Computed values

| Formula | System | Functional | Remark | Result |
|---|---|---|---|---|
| aminated monoclinic HfO2(001), with 3.8 bridging NH2 and 3.8 bridging OH per nm² | reaction N-H* + MoCl5 → N-MoCl4* + HCl, 1.06 nm² cell, gas at 10 Pa | transition-state theory on HSE06-D3(BJ)//r2SCAN+rVV10 | r2SCAN+rVV10 missed its lab check on sticking probabilities; other bonds change too; the adsorbed molecule has a nearly broken bond; the slab has a lower form; with estimated vibrations | log10 of the rate constant of the reaction from the adsorbed state in s⁻¹ (250 °C) 5.4 |
| bare W(110) | reaction [C2H5O]* + MoF6 → F* + [C2H5O]MoF5 at a full inhibitor layer of ethanol (bound by EtOH → C2H5O* + ½ H2; 6.7 per nm²), 1.48 nm² cell, gas at 10 Pa | transition-state theory on optB88-vdW//r2SCAN+rVV10 | not checked against measurements; from a constrained structure, not a true saddle; the adsorbed precursor is ionized, so this holds only at about one per cell; the top may be a constrained point on the way into the layer; with estimated vibrations | log10 of the rate constant of the reaction from the adsorbed state in s⁻¹ (400 °C) 0.0 |
| clean (100) surface of TiN | reaction [C5H7N2]* + Ru(tmm)(CO)3 → [C5H7N2]Ru(tmm)(CO)2* + CO (Ru(tmm)(CO)3 = tricarbonyl(trimethylenemethane)ruthenium) at a full inhibitor layer of 1,3-dimethylimidazol-2-ylidene (bound by IMe → C5H7N2* + ½ H2; 3.4 per nm²), 1.78 nm² cell, gas at 10 Pa | transition-state theory on optB88-vdW//r2SCAN+rVV10 | not checked against measurements; from a constrained structure, not a true saddle; its electronic state is in doubt; with estimated vibrations | log10 of the rate constant of the reaction from the adsorbed state in s⁻¹ (250 °C) -27.6 |
| SiOCH model surface of methylated a-SiO2 (2.8 Si-CH3/nm², 1.4 OH/nm²) | reaction Ru(acac)2(CO)2 → Ru(acac)2(CO)* + CO (Ru(acac)2(CO)2 = bis(acetylacetonato)dicarbonylruthenium) at a full inhibitor layer of acetic acid (bound by AcOH + OH* → C2H3O2* + H2O; 0.7 per nm²), 1.45 nm² cell, gas at 10 Pa | transition-state theory on ωB97M-V//r2SCAN+rVV10 | not checked against measurements; crowded by its periodic images; one patch of a glass that a learned potential made; the slab may have a lower form; with estimated vibrations | log10 of the rate constant of the reaction from the adsorbed state in s⁻¹ (250 °C) -4.7 |
| pristine Ru(0001) | reaction Ru(acac)2(CO)2 → Ru(acac)(CO)2* + acac* (Ru(acac)2(CO)2 = bis(acetylacetonato)dicarbonylruthenium) at a full inhibitor layer of acetic acid (bound by AcOH → C2H3O2* + ½ H2; 7.6 per nm²), 1.57 nm² cell, gas at 10 Pa | transition-state theory on rev-vdW-DF2//r2SCAN+rVV10 | not checked against measurements; a surface atom is drawn up, over an unknown barrier; from a constrained structure, not a true saddle; with estimated vibrations | log10 of the rate constant of the reaction from the adsorbed state in s⁻¹ (250 °C) -60.3 |
| pristine Cu(111) | reaction Ru(acac)2(CO)2 → Ru(acac)(CO)2* + acac* (Ru(acac)2(CO)2 = bis(acetylacetonato)dicarbonylruthenium) at a full inhibitor layer of aniline (bound by aniline → C6H6N* + ½ H2; 5.4 per nm²), less one molecule per cell,, 1.48 nm² cell, gas at 10 Pa | transition-state theory on optB88-vdW//r2SCAN+rVV10 | not checked against measurements; a higher saddle may lie on the way; a surface atom is drawn up, over an unknown barrier; an unconfirmed saddle; the inhibitors move aside, over an unknown barrier; with estimated vibrations | log10 of the rate constant of the reaction from the adsorbed state in s⁻¹ (250 °C) -9.0 |